{"formula": "H_i at the (011) twin boundary in TiSi2 (C54)", "case": "0.88 solute atoms per square nanometre, a-axis shortest, c-axis longest", "xc": "DFT-r2SCAN", "remark": "not checked against measurements", "segregation energy from the same sort of site in bulk TiSi2 (negative if bound) (most stable site) [eV]": -0.45}